First-principles data

Compound  Symmetry  Theory  Result
HgCoCl$_4$  P$\bar{4}$2c, no. 112  r2SCAN+U+rVV10  site-resolved magnetic moment (Co) 2.59 μ_B; site-resolved magnetic moment (Cl) 0.05 μ_B
BiFeIrO$_6$  P$\bar{3}$1c, no. 163  r2SCAN+U  site-resolved magnetic moment (Ir) 0.44 μ_B
TiWFe$_4$  F$\bar{4}$3m, no. 216  r2SCAN meta-GGA  site-resolved magnetic moment (Ti) -0.33 μ_B; site-resolved magnetic moment (W) -0.03 μ_B; site-resolved magnetic moment (Fe) 2.46 μ_B
TiCrGaC  P-6m2  r2SCAN meta-GGA  site-resolved magnetic moment (Ti) -0.13 μ_B; site-resolved magnetic moment (Cr) 1.76 μ_B; site-resolved magnetic moment (C) -0.10 μ_B
CuZnCr$_4$Te$_8$  F$\bar{4}$3m, no. 216  r2SCAN+rVV10  site-resolved magnetic moment (Cu) -0.09 μ_B; site-resolved magnetic moment (Cr) 3.10 μ_B
ordered Cs$_{0.5}$Na$_{0.5}$VBr$_4$  R$\bar{3}$, no. 148  r2SCAN+U+rVV10  site-resolved magnetic moment (V) 1.76 μ_B
Na$_2$LaCeTi$_4$O$_{12}$  C2, no. 5  r2SCAN+U  site-resolved magnetic moment (Ce) 0.90 μ_B
KNa2PuI6  R3  r2SCAN+U  site-resolved magnetic moment (Pu) 4.93 μ_B
NiNpMoO$_6$  P$\bar{3}$1c, no. 163  r2SCAN+U  site-resolved magnetic moment (Ni) -1.65 μ_B; site-resolved magnetic moment (Np) 1.38 μ_B; site-resolved magnetic moment (Mo) 1.04 μ_B; site-resolved magnetic moment (O) -0.12 μ_B
K$_2$Na$_2$AcO$_4$  C2/m, no. 12  r2SCAN meta-GGA  site-resolved magnetic moment (Ac) 0.06 μ_B
Ni2In-type MnFeGe  -  r2SCAN meta-GGA  site-resolved magnetic moment (Mn) 3.18 μ_B; site-resolved magnetic moment (Fe) 2.64 μ_B; site-resolved magnetic moment (Ge) -0.12 μ_B
Ba2CrSe4  Pnma  r2SCAN+rVV10  site-resolved magnetic moment (Cr) 1.96 μ_B
Tl$_2$NpCl$_6$  P2$_1$/c, no. 14  r2SCAN+U  site-resolved magnetic moment (Np) 2.87 μ_B
Ni$_2$PtAl  I$\bar{4}$m2, no. 119  r2SCAN meta-GGA  site-resolved magnetic moment (Pt) 0.11 μ_B
KTiCl$_4$  C2/c, no. 15  r2SCAN+U+rVV10  site-resolved magnetic moment (Ti) 0.82 μ_B
Rh$_4$Cu$_3$Ge  I4/mmm, no. 139  r2SCAN meta-GGA  site-resolved magnetic moment (Rh) 0.36 μ_B